Simulation summary

## SiO2(101) (α-cristobalite, 4.9 single silanols/nm²), band of the rock of CH3 bonded to Al (the higher in wavenumber of 2 such; 3 modes per cell) at the reacting site after the step O-SiMe3* + [AlMe2(OiPr)]2 → O-Al2Me3(OiPr)2* + SiMe4 (earlier: SiMe3(NMe2) binds at O-H and loses NMe2 as HNMe2), 1.6 nm² surface cell
DFT-PBEsol results
remark: not checked against measurements; the product may have lower forms; less sure, as it couples to atoms that were held
infrared intensity (per cell, field normal to the surface): 96 km/mol